Calculated properties

Fm-3m TiC (100) with an I4/mmm WSi2 (001) overlayer was studied in r2SCAN+rVV10, where its work of separation per unit area equals 2.51 J m⁻², its shortest interfacial contact distance equals 1.89 angstrom and its contact potential difference (CPD) equals 0.0488 eV.

R3m InSe(0001) on F-43m AlAs(111)A was studied in r2SCAN+rVV10, where its work of separation per unit area equals 0.414 J m⁻², its shortest interfacial contact distance equals 2.84 angstrom and its interface dipole potential step ΔV equals -0.455 eV.

I-4 Ni3P(110) on Fm-3m BaF2(110) was studied in r2SCAN+rVV10 (remark: this method failed a lab check: work of separation), where its work of separation per unit area equals 0.570 J m⁻².

Fm-3m Pd (111) with a Pbcn Mo2C (101) overlayer, fit 3 was studied in r2SCAN+rVV10, where its work of separation per unit area equals 4.31 J m⁻², its shortest interfacial contact distance equals 2.12 angstrom and its contact potential difference (CPD) equals -1.31 eV.

Within r2SCAN+rVV10, P63/mmc Ru (10-10) with a Pm-3m YMg (100) overlayer, fit 2 is found to have a work of separation per unit area of 4.01 J m⁻², a shortest interfacial contact distance of 2.54 angstrom and a contact potential difference (CPD) of -1.81 eV.

Within r2SCAN+rVV10, Pnma PdSi(101) on I4/m Ti4O5(100) is found to have a work of separation per unit area of 2.40 J m⁻², a shortest interfacial contact distance of 2.50 angstrom and a contact potential difference (CPD) of 2.06 eV.

Within r2SCAN+rVV10, Pnma YCrO3 (110) with a Pnma BaI2 (001) overlayer is found to have a work of separation per unit area of 0.964 J m⁻², a shortest interfacial contact distance of 2.44 angstrom and an interface dipole potential step ΔV of 0.184 eV.

Within r2SCAN+rVV10, Cmc21 Ca3Ti2O7 (100) with a Fm-3m Cu (100) overlayer, fit 2 (remark: this method failed a lab check: work of separation) is found to have a work of separation per unit area of 1.07 J m⁻².

Ag (001)/MoN (0001) was studied in r2SCAN+rVV10, where its interface separation energy equals 1.82 J m⁻², its metal–substrate work of adhesion Wa (not exceeding 2σ_metal) equals 1.82 J m⁻², its contact angle equals 66.3 degrees and its interface spacing equals 1.66 angstrom.

Pm-3m BaSnO3(110) on Fd-3m Ge(110), fit 2 was studied in r2SCAN+rVV10, where its work of separation per unit area equals 1.68 J m⁻², its shortest interfacial contact distance equals 1.87 angstrom and its interface dipole potential step ΔV equals -0.0913 eV.

Ia-3 Gd2O3 (110) with a Fm-3m Pd (110) overlayer was studied in r2SCAN+rVV10 (remark: this method failed a lab check: work of separation), where its work of separation per unit area equals 1.91 J m⁻².

Within r2SCAN+rVV10, F-43m YNiBi(110) on Fm-3m MgSe(100) is found to have a work of separation per unit area of 0.786 J m⁻², a shortest interfacial contact distance of 2.63 angstrom and an interface dipole potential step ΔV of 0.324 eV.

Within r2SCAN+rVV10, Fm-3m Au (111) with a P63/mmc Tl (0001) overlayer is found to have a work of separation per unit area of 1.64 J m⁻², a shortest interfacial contact distance of 2.80 angstrom and a contact potential difference (CPD) of -1.58 eV.

Pbam PbZrO3 (001) with a P-6m2 MoC (10-10) overlayer was studied in r2SCAN+rVV10 (remark: this method failed a lab check: work of separation), where its work of separation per unit area equals 1.46 J m⁻².

F-43m NbFeSb (110) with a Fm-3m Au (110) overlayer was studied in r2SCAN+rVV10 (remark: this method failed a lab check: work of separation), where its work of separation per unit area equals 2.87 J m⁻².

Within r2SCAN+rVV10, Pa-3 PtP2 (110) with a Pnma LaYO3 (100) overlayer is found to have a work of separation per unit area of 1.34 J m⁻², a shortest interfacial contact distance of 2.16 angstrom and an interface dipole potential step ΔV of -1.22 eV.

Within r2SCAN+rVV10, Fm-3m MgO(100) on F-43m LuNiSb(110) is found to have a work of separation per unit area of 0.943 J m⁻², a shortest interfacial contact distance of 2.30 angstrom and an interface dipole potential step ΔV of -1.58 eV.

P31c Si3N4 (10-10) with a Cmce BaSiN2 (010) overlayer was studied in r2SCAN+rVV10, where its work of separation per unit area equals 2.28 J m⁻², its shortest interfacial contact distance equals 1.76 angstrom and its interface dipole potential step ΔV equals -2.92 eV.

Cmcm Zr3AlN (001) with a P4/mbm V3B2 (201) overlayer was studied in r2SCAN+rVV10, where its work of separation per unit area equals 3.85 J m⁻², its shortest interfacial contact distance equals 2.11 angstrom and its contact potential difference (CPD) equals 0.671 eV.

Within r2SCAN+rVV10, Fd-3m Si (110) with a P6/mmm Li3N (10-10) overlayer is found to have a work of separation per unit area of 1.84 J m⁻², a shortest interfacial contact distance of 1.74 angstrom and an interface dipole potential step ΔV of -2.33 eV.

Fm-3m Cu(111) on Im-3m Nb(110) was studied in r2SCAN+rVV10, where its work of separation per unit area equals 3.85 J m⁻², its shortest interfacial contact distance equals 2.51 angstrom and its contact potential difference (CPD) equals 0.210 eV.

Immm Sr2PdO3 (001) with a Fm-3m Pt (110) overlayer was studied in r2SCAN+rVV10 (remark: this method failed a lab check: work of separation), where its work of separation per unit area equals 1.79 J m⁻².

Within r2SCAN+rVV10, Fm-3m YSe (100) with a Pm-3m LaPd3 (100) overlayer is found to have a work of separation per unit area of 2.47 J m⁻², a shortest interfacial contact distance of 2.87 angstrom and a contact potential difference (CPD) of 2.31 eV.

P-3m1 SrZn2P2 (10-11) with a P4/nmm LaCuOS (001) overlayer was studied in r2SCAN+rVV10, where its work of separation per unit area equals 1.55 J m⁻², its shortest interfacial contact distance equals 2.27 angstrom and its interface dipole potential step ΔV equals 0.417 eV.